Calculated properties

reaction H2* → 2 H* on Co/Si-terminated CoSi(100) precovered with 17.9 H per nm², slab cell with a surface area of 1.17 nm² / rev-vdW-DF2 (remark: getting through the layer probably has a higher barrier) / length of the breaking H-H bond at the TS 1.30 angstrom / rigid-slab imaginary frequency at the first-order saddle point, given as a positive number 687 cm-1 / Bader charge on the adsorbate in the transition state (net) -0.23 e / zero-point energy correction to the forward activation energy 0.01 eV